Simulation summary

Within HSE06 (partly with r2SCAN force constants) + T-matrix and Boltzmann transport, a substitutional indium atom in cubic carbon (C) (space group Fd$\bar{3}$m, #227) (charge state +1, 2 unpaired electrons, free-carrier scattering neglected, defect concentration 1 × 10²⁰ cm⁻³) (remark: the same calculation in r2SCAN missed its lab check on dopants that give free carriers; leaves out scattering by the defect's spin or reorientation; rough, as its spin state depends on the k-points) is found to have a phonon thermal conductivity at 300 K with the defect's mass mismatch but unchanged force constants of 571 W/mK and a lattice thermal conductivity at 300 K with defect scattering from force-constant changes only of 564 W/mK. Substitutional arsenic on the nitrogen site in β-trisilicon tetranitride (space group P6$_3$/m, #176) (6h position of the nitrogen sublattice, defect charge +2, arsenic shifted off the lattice site as in a vacancy-interstitial complex, scattering by free carriers ignored, mean over crystal directions) was studied in r2SCAN + T-matrix and Boltzmann transport (remark: this method missed its lab check on dopants that give free carriers; the defect's scattering is probably a little low; rough, as it's largely extrapolated to long waves; this method makes the pure crystal's conductivity far too high), where its κ$_L$ at 300 K with 1 × 10²¹ defects/cm³ equals 18.0 W/mK.